DFT results

compound  space group  functional  imaginary dielectric function ε$_2$ (interband only) at 0.5 eV  imaginary dielectric function ε$_2$ (interband only) at 0.75 eV  imaginary dielectric function ε$_2$ (interband only) at 1 eV  imaginary dielectric function ε$_2$ (interband only) at 1.25 eV  imaginary dielectric function ε$_2$ (interband only) at 1.5 eV  imaginary dielectric function ε$_2$ (interband only) at 2 eV
AuPt$_4$Pd$_5$  P4/mmm, no. 123  r²SCAN  118  65  46  37  30  18